Calculated properties

## encounter complex of CuI and H2O en route to the oxidative-addition product CuH(OH)I in the gas phase, total electron spin 0
PW6B95-D3(BJ)//ωB97X-D3(BJ) results
remark: not checked against measurements
H(298 K) − ΣH(free reactants, 298 K): -91.1 kJ mol⁻¹

## Ru(cyclo[CCHCHCHCHCH])(chd) adsorbed on Al/Ru-terminated RuAl(110), chd: 1,3-cyclohexadiene
rev-vdW-DF2 results
remark: this method missed its lab check; an adsorbate's ring lies on the surface, and has nearly left its metal
formation energy referenced to solid Ru and gas-phase CH4 and H2: 10.84 eV

## amorphous GaZnO_x (Ga/Zn = 1/5), Zn atom (bonded to 4 O; 3.93 Å from the defect) at interstitial H (charge -1; as a hydroxyl; nearest metals Zn at 2.5 Å, Zn at 2.5 Å, Zn at 2.6 Å, Zn at 2.6 Å and Zn at 2.9 Å)
r²SCAN results
remark: such values missed their lab check; a learned potential made the glass; it may ionize in a larger cell; metals trap two of the electrons, and in HSE06 such forms are almost never as stable as charge +1; includes a lasting rearrangement of the glass
⁶⁷Zn quadrupolar coupling constant C_Q: -14.6 MHz
electric field gradient asymmetry parameter: 0.63

## hydroxyl-terminated hexagonal La2O3(0001) with a surface OH density of 10.0 nm⁻², surface O atom (bonded to H and 2 La, and to Si of the adsorbate; donating an H bond to Cl; 0.3 Å above the adsorbate-free surface's top heavy atom; one of 2 alike) beside reacted SiH2Cl2 (split into SiH2 (on O) and 2 × Cl (on La)), 0.83 nm⁻² coverage
r²SCAN+rVV10 results
remark: one of several forms of this termination; the surface is metastable, as it has a lower form; other products may be lower
length of the O–H bond: 1.02 Å
length of the shortest oxygen–lanthanum bond: 2.73 Å
largest bonded O–La distance: 2.92 Å
O–Si(ads) bond length: 1.66 Å
donated H-bond length (H···Cl): 1.90 Å

## Si-terminated HfSi(210) (lattice constants b < c < a) with adsorbed HF
rev-vdW-DF2 results
remark: this method missed its lab check on binding energies
free energy of adsorption with harmonic vibrational contributions at 200 °C and 10 Pa: 0.38 eV
free energy of adsorption with harmonic vibrational contributions at 300 °C and 10 Pa: 0.59 eV
free energy of adsorption with harmonic vibrational contributions at 400 °C and 10 Pa: 0.80 eV

## tetragonal SrTiO3 (I4/mcm), Hg on Ti's site, charge -1, spin 1/2, about C1 symmetry, nucleus: Hg with 6 O at 2.09 to 2.26 Å, part of the defect and with the most spin
r²SCAN on HSE06 geometries results
remark: this charge is never the stable one; some of the distortion may be the host's own; the isotropic part lacks core polarization
¹⁹⁹Hg isotropic hyperfine parameter a: -1220 MHz
anisotropic ¹⁹⁹Hg hyperfine constant b (A∥ = a + 2b): -152 MHz

## (101)-oriented alpha-cristobalite SiO2 with a silanol number of 4.9 OH/nm2 (all single silanols), reaction O-GeI3* + H → O-GeI2* + HI (ligand's removal by a hydrogen atom; following O-H* + GeI4 → O-GeI3* + HI; the grafted Ge is bonded to one O of the surface), 1.63 nm² surface cell
RPBE//r²SCAN+rVV10 results
remark: not checked against measurements; no saddle was found
overall ΔE‡ including the desorption step (greatest rise from any state to any that follows it): 0.00 eV

## Ti2AlN (P63/mmc), Sb migration by the vacancy mechanism, on Al's site, paired with a vacancy of Al
PBEsol on r²SCAN geometries results
remark: the same calculation in r2SCAN missed its lab check; diffusion in real samples may be far faster
activation energy for diffusion including the vacancy formation energy relative to bulk aluminum: 3.57 eV

## palladium monosilicide (Pnma), substrate-free layer, 0.52 nm thick, parallel to the (010) plane, 3-layer slab at 300 K, current in the [100] direction, from site projections within atomic spheres
r²SCAN results
layer-resolved ballistic conductance fraction (layer 1 from the top, mixed Pd–Si plane): 35.5 %
layer-resolved ballistic conductance fraction (layer 2 from the top, mixed Pd–Si plane): 29.0 %

## amorphous GaZnO_x (Ga/Zn = 1/2), H atom (neighbours Ga at 1.65 Å (which has 3 O), Zn at 1.94 Å (3 O); nearest O at 2.70 and 2.75 Å) at an O vacancy holding one H (charge 0; as H on metal; the missing O was bonded to 1 Ga and 3 Zn; nearest metals Zn at 1.7 Å, Zn at 2.0 Å, Zn at 2.1 Å, Ga at 2.2 Å and Zn at 3.3 Å)
LAK on r²SCAN geometries results
remark: a learned potential made the glass; this form is never the stable one in HSE06
s-channel spin population in the atom's projector augmented-wave sphere: 0.018 electrons

## m-zirconium dioxide, tantalum–hydrogen defect pair (Ta_Zr–H_i), charge -1, spin 1/2, about C1 symmetry, nucleus: Zr with 7 O at 2.07 to 2.26 Å, 3.53 Å from the atom with the most spin
PBEsol on HSE06 geometries results
remark: hardly checked against measurements for such a metal; the isotropic part lacks core polarization
b(⁹¹Zr) (axial hf coupling, A∥ = a + 2b): -0.68 MHz

## In_6 on W(110)-(2×1)-O (0.5 ML, threefold hollow sites), lowest-energy 3D or upright configuration
r²SCAN+rVV10 results
shortest In-In distance in the cluster: 2.96 Å
shortest bond length to surface O: 2.30 Å
net Bader charge of the cluster: 1.59 e
μ_spin(cluster), Hirshfeld: 0.0 μ_B
cluster adhesion energy referenced to the unrelaxed gas-phase cluster in its supported shape (positive means bound): 9.08 eV

## cobalt (Fm-3m), atomic hydrogen adsorbed on the (111) surface, non-reconstructed (332) vicinal, 11.3 Å terraces separated by close-packed type-B steps with triangular microfacets, H occupying fcc step sites 7.3 Å apart along the step, each binding 2 Co on the step edge and 1 in the terrace
r²SCAN+rVV10 on rescaled PBEsol geometries results
remark: not checked against measurements
ΔE vs. lowest-energy terrace site: -0.02 eV

## gas-phase protolysis Pt(CH3)2(cod) + HBr → Pt(CH3)(cod)Br + CH4, cod: 1,5-cyclooctadiene
r²SCAN-D4//ωB97X-D3(BJ) results
remark: the same calculation in ωB97M-V missed its lab check on transition metals' reaction enthalpies
ΔH_rxn at 298 K: -143.7 kJ mol⁻¹

## Al3Ir (P63/mmc)
r²SCAN results
bulk density of states at the Fermi energy: 0.224 states/(eV atom)

## a-Al2O3 surface at a coverage of 7.2 OH/nm², band of the Al-O stretch of O bonded to two Al and Hf (one mode per cell) at the reacting site after the step O-H* + HfCl4 → O-HfCl3* + HCl, 1.1 nm² supercell
GGA-PBEsol results
remark: not checked against measurements; one small patch, and a learned potential made the glass; other bonds also changed, which the equation doesn't show; the product may have lower forms; rough, from few k-points
sum of the two in-plane components of the infrared intensity per cell: 150 km/mol

## Ga3AlP4 (P-43m), interstitial Zn, an ordered alloy
HSE results
remark: a lower state may be missing; the guest may have taken a host atom's site; this method missed its lab check
(+2/0) transition level above the valence band: 1.33 eV
(+2/0) transition level below the conduction band: 0.96 eV

## monoclinic hafnia (P2_1/c), yttrium–lithium defect pair (Y_Hf–Li_i), charge -1, spin 1/2, about C1 symmetry, nucleus: Hf with 7 O at 2.06 to 2.27 Å and 1 Li at 2.44 Å, with the most spin
PBEsol on HSE06 geometries results
remark: hardly checked against measurements for such a metal; this charge is never the stable one; the orbital term is left out, and may be large; the isotropic part lacks core polarization
Hf-177 isotropic HFCC: 10.6 MHz
¹⁷⁷Hf anisotropic hyperfine parameter b (A∥ = a + 2b): 7.09 MHz

## rhodium aluminide (Pm-3m), vanadium diffusion via vacancies, replacing rhodium, with a rhodium-site vacancy as its partner
PBEsol on r²SCAN geometries results
remark: not checked against measurements; an upper bound; activation energies built on it missed their lab check
migration energy for three-dimensional diffusion: 3.57 eV
E_saddle,max (solute hops) − E_min (solute–vacancy pair): 3.20 eV

## HZO (Pc), carbon–lanthanum defect pair (C_O–La_Hf), polar orthorhombic phase, Hf and Zr in alternate (001) planes, charge 0, spin 1/2, on the O site with 2 Hf and 2 Zr at a mean 2.19 Å, about C1 symmetry, nucleus: O with 2 Hf at 2.02 to 2.23 Å and 1 Zr at 2.14 Å, 2.83 Å from the atom with the most spin
PBEsol on HSE06 geometries results
remark: this charge is never the stable one
isotropic ¹⁷O hyperfine constant A_iso: -5.60 MHz
electron–nuclear dipolar coupling constant T for ¹⁷O (A∥ = A_iso + 2T): -3.86 MHz
nuclear quadrupole coupling constant of ¹⁷O: 1.47 MHz
spin density integrated over the atom's Voronoi cell: 0.030 electrons

## Si(111) with a full OH monolayer on the surface Si atoms, after 0.9 nm⁻² of the OH have been replaced by F, surface unit cell of 1.15 nm²
r²SCAN+rVV10 results
average Bader charge, before surface modification, on surface Si atoms that receive 1 added F: 0.87 e
average Bader charge on surface Si atoms with 1 added F, after surface modification: 0.75 e
starting mean length of the surviving Si–Si back bonds at surface Si to which 1 added F will be bonded: 2.351 Å
avg. Si-Si back bond length, modified surface, intact bonds, surface Si with 1 added F: 2.347 Å

## anatase titanium dioxide, substitutional nitrogen impurity at the oxygen site (N_O), spin state with total moment 1 μB for defect charge +2 and 0 μB for defect charge +1, metastable form of the defect at charge +2
r²SCAN + one-dimensional multiphonon theory with HSE06 coupling results
remark: one charge is never the lowest (negative U); other routes probably dominate; such values missed their lab check badly, and real capture can be far faster
electron capture cross-section σn at 300 K via direct multiphonon emission, defect charge q = +2 before capture: 6.3e-17 cm²

## hydroxylated wurtzite ZnO(0001), with 5.6 bridging OH per nm², C atom (in C2H5OZn; bonded to 3 H and C) of the adsorbed product of the step O-ZnEt* + N2O → O-Zn(OEt)* + N2 (earlier: ZnEt2 binds at O-H and loses Et as C2H6), coverage 0.92 per nm²
r²SCAN on r²SCAN+rVV10 geometries results
remark: the slab has an unscreened polarization field; the product may have lower forms
Q_Bader of C (ground state): -0.02 e
Q_Bader of C (final state, incl. core-hole charge): -1.10 e
Bader electrons gained by the adsorbate upon core-hole creation (overestimates the charge transfer): 0.14

## AlGaSb2 (P-4m2), substitutional ruthenium impurity at the gallium site (Ru_Ga), chemically ordered alloy
HSE results
remark: spin-orbit coupling matters here, and is left out; less sure for a partly filled d or f shell; a charge may not be stable
(-1/-2) double acceptor level above the valence band: 1.05 eV
(-1/-2) double acceptor level below the conduction band: 0.04 eV